{"compound": "Ge", "system": "substitutional Tc impurity, lowest formation energy configuration for each q", "method": "DD-r2SCAN", "transition level ε(0/1−) measured from the VBM [eV]": 0.05, "pressure derivative of the (0/-1) level position above the valence-band maximum [meV/GPa]": -6, "pressure derivative of the (0/-1) level depth below the conduction-band minimum [meV/GPa]": 54}
{"compound": "4H-SiC", "system": "C-F pair (C_Si–F_C), on h-site Si and k-site C, then h-site C and h-site Si after taking an electron, spin moment 1 μB for charge -2 and 0 μB for charge -3, metastable state at charge -3", "method": "DFT-r2SCAN", "remark": "one charge is never the lowest (negative U); one charge would lose its carrier to a band; this method missed its lab check", "transition level ε(2−/3−) measured from the VBM [eV]": 2.76, "transition level ε(2−/3−) measured down from the CBM [eV]": -0.15}
{"compound": "aluminum nitride (AlN)", "system": "Ca-Zr pair (Ca_Al–Zr_Al), lowest formation energy configuration for each q", "method": "DFT-r2SCAN", "remark": "its two charges lie on unlike sites or axes; not checked against measurements", "transition level ε(1+/0) measured from the VBM [eV]": 0.22, "pressure derivative of the (+1/0) level position above the valence-band maximum [meV/GPa]": 3, "pressure derivative of the (+1/0) level depth below the conduction-band minimum [meV/GPa]": 39}
{"compound": "an extra Mn atom in organosilicate glass (SiCOH) with CH2 as a quarter of its bridges", "system": "mean over cells' lowest sites", "method": "DD-PBE0 on r2SCAN geometries", "remark": "not checked against measurements; the glass is a bond-switching model", "transition level ε(2+/1+) measured from the VBM [eV]": 3.99, "transition level ε(1+/0) measured from the VBM [eV]": 4.37}
{"compound": "added Ir atom in a-Si:H (H content 10 at.%)", "system": "ensemble mean over amorphous models, lowest-energy site in each", "method": "PBEsol on r2SCAN geometries", "remark": "not checked against measurements; a learned potential made the glass; an electronic state is unsure", "transition level ε(1+/0) measured from the VBM [eV]": 0.34, "transition level ε(0/1−) measured from the VBM [eV]": 0.52}
{"compound": "ordered Ga0.25Al0.75P", "space_group": "P-43m", "system": "Pd atom occupying a Ga lattice site, alloy with an ordered atomic arrangement", "method": "r2SCAN with HSE06 band edges", "remark": "less sure for a partly filled d or f shell; a charge may not be stable", "transition level ε(2+/1+) measured from the VBM [eV]": 0.09, "transition level ε(2+/1+) measured down from the CBM [eV]": 2.22}
{"compound": "α-Al2O3", "space_group": "R-3c", "system": "Fe interstitial defect, overall spin moment 1 μB when the defect charge is -1, 2 μB when it is -2", "method": "DFT-r2SCAN", "remark": "one charge is never the lowest (negative U); the spin is unsure; this method missed its lab check", "transition level ε(1−/2−) measured from the VBM [eV]": 6.51, "transition level ε(1−/2−) measured down from the CBM [eV]": 0.64}
{"compound": "luzonite Ga0.75Al0.25As", "space_group": "P-43m", "system": "P atom occupying a Ga lattice site, alloy with an ordered atomic arrangement", "method": "DFT-HSE06", "remark": "a charge may not be stable", "transition level ε(0/1−) measured from the VBM [eV]": 1.57, "transition level ε(0/1−) measured down from the CBM [eV]": 0.11}
{"compound": "cubic Y2O3", "system": "Y vacancy, Y site in a shell of 6 O, mean radius 2.28 Å, charge states 0 and -1 with net moments of 1 μB and 0 μB respectively", "method": "HISS", "remark": "one charge is never the lowest (negative U); this method missed its lab check", "transition level ε(0/1−) measured from the VBM [eV]": 2.55, "transition level ε(0/1−) measured down from the CBM [eV]": 3.87}
{"compound": "C-type Sc2O3", "system": "N atom occupying an O lattice site, overall spin moment 1 μB when the defect charge is +2, 0 μB when it is +1", "method": "DFT-HSE06", "transition level ε(2+/1+) measured from the VBM [eV]": 1.87, "transition level ε(2+/1+) measured down from the CBM [eV]": 3.83}
{"compound": "monoclinic HfO2", "space_group": "P21/c", "system": "interstitial Ta, in its lowest form at each charge", "method": "DFT-HSE06", "remark": "not checked against measurements", "transition level ε(0/1−) measured from the VBM [eV]": 5.01, "pressure derivative of the (0/-1) level position above the valence-band maximum [meV/GPa]": 8, "pressure derivative of the (0/-1) level depth below the conduction-band minimum [meV/GPa]": -8}
{"compound": "orthorhombic Sb2Se3", "space_group": "Pnma", "system": "W interstitial defect", "method": "G0W0 from r2SCAN + r2SCAN+rVV10 relaxation energies", "remark": "a lower state may be missing; spin-orbit coupling matters here, and is left out; less sure for a partly filled d or f shell; not converged with the cell's size; not checked against measurements", "transition level ε(0/1−) measured from the VBM [eV]": 1.06}
{"compound": "ferroelectric LiTaO3", "system": "Fe atom occupying a Li lattice site", "method": "DD-RSH-CAM", "remark": "less sure for a partly filled d or f shell; this method missed its lab check", "transition level ε(2+/1+) measured from the VBM [eV]": 4.25, "transition level ε(2+/1+) measured down from the CBM [eV]": 2.29}
{"compound": "F replacing one Se atom in isolated 1L puckered SnSe", "method": "r2SCAN+rVV10", "remark": "one charge is never the lowest in HSE06 (negative U); such values missed their lab check", "transition level ε(1+/0) measured from the VBM [eV]": 1.03, "transition level ε(1+/0) measured down from the CBM [eV]": 0.36, "vacuum-referenced (+1/0) charge transition level [eV]": -3.63, "transition level ε(0/1−) measured from the VBM [eV]": 0.86, "transition level ε(0/1−) measured down from the CBM [eV]": 0.53, "vacuum-referenced (0/-1) charge transition level [eV]": -3.80}
{"compound": "monoclinic ZrO2", "space_group": "P21/c", "system": "W on Zr's site", "method": "DD-RSH-CAM", "remark": "spin-orbit coupling matters here, and is left out; less sure for a partly filled d or f shell", "transition level ε(3−/4−) measured from the VBM [eV]": 5.93, "transition level ε(3−/4−) measured down from the CBM [eV]": 0.40}
{"compound": "rutile TiO2", "space_group": "P42/mnm", "system": "Pd on Ti's site, net spin 0 μB at charge 0 and 1 μB at charge -1", "method": "DFT-HSE06", "remark": "depends on the cell's size", "transition level ε(0/1−) measured from the VBM [eV]": 1.86, "transition level ε(0/1−) measured down from the CBM [eV]": 1.56}
{"compound": "single P-for-Se substitution in a freestanding 2H-WSe2 monolayer strained in plane to εxx = εyy = +2%", "method": "rev-vdW-DF2", "remark": "such values missed their lab check", "transition level ε(1+/0) measured from the VBM [eV]": -0.36, "transition level ε(1+/0) measured down from the CBM [eV]": 1.73, "vacuum-referenced (+1/0) charge transition level [eV]": -5.76, "transition level ε(0/1−) measured from the VBM [eV]": 0.51, "transition level ε(0/1−) measured down from the CBM [eV]": 0.86, "vacuum-referenced (0/-1) charge transition level [eV]": -4.90}
{"compound": "ordered Sc0.125Al0.875N", "space_group": "Cm", "system": "Nb atom occupying a Sc lattice site, alloy with an ordered atomic arrangement", "method": "G0W0 from r2SCAN + r2SCAN relaxation energies", "remark": "less sure for a partly filled d or f shell; the host's gap may be too narrow; not converged with the cell's size; not checked against measurements", "transition level ε(2+/1+) measured from the VBM [eV]": 3.29}
{"compound": "wurtzite InN", "space_group": "P63mc", "system": "Nb on In's site", "method": "HSE06 + a hydrogenic model with r2SCAN's band mass", "remark": "an unsure finite-size correction; less sure for a partly filled d or f shell; this method missed its lab check", "transition level ε(2+/1+) measured from the VBM [eV]": 0.66, "transition level ε(2+/1+) measured down from the CBM [eV]": 0.02, "transition level ε(1+/0) measured from the VBM [eV]": 0.68, "transition level ε(1+/0) measured down from the CBM [eV]": 0.00}
{"compound": "added Ge atom in a-Si:H (H content 10 at.%)", "system": "ensemble mean over amorphous models, lowest-energy site in each", "method": "HSE06 on r2SCAN geometries", "remark": "not checked against measurements; a learned potential made the glass; charge or spin leaves the guest in some cells; a charge between them is left out, as it didn't stay on the guest", "transition level ε(2+/0) measured from the VBM [eV]": 0.33}
{"compound": "C", "space_group": "Fd-3m", "system": "substitutional O impurity, overall spin moment 1 μB when the defect charge is +1, 0 μB when it is 0", "method": "HISS", "remark": "the spin is unsure; may be a broken-symmetry spin state; this method missed its lab check", "transition level ε(1+/0) measured from the VBM [eV]": 2.37, "transition level ε(1+/0) measured down from the CBM [eV]": 3.65}
{"compound": "Fe dissolved interstitially in a-SiCN:H with 39% H", "system": "ensemble mean over amorphous models, lowest-energy site in each", "method": "PBEsol on r2SCAN geometries", "remark": "not checked against measurements; the glass is a bond-switching model; charge or spin leaves the guest in some cells; an electronic state is unsure; inside a band", "transition level ε(3+/2+) measured from the VBM [eV]": -1.15}
{"compound": "bixbyite In2O3", "space_group": "Ia-3", "system": "N interstitial defect, overall spin moment 1 μB when the defect charge is +2, 2 μB when it is +1", "method": "DFT-r2SCAN", "remark": "this method missed its lab check", "transition level ε(2+/1+) measured from the VBM [eV]": 1.12, "transition level ε(2+/1+) measured down from the CBM [eV]": 0.55}
{"compound": "wurtzite GaN", "space_group": "P63mc", "system": "Fe on Ga's site next to Ge on Ga's site, net spin 5 μB at charge +1 and 4 μB at charge 0", "method": "HISS", "remark": "this method missed its lab check", "transition level ε(1+/0) measured from the VBM [eV]": 2.23, "transition level ε(1+/0) measured down from the CBM [eV]": 1.83}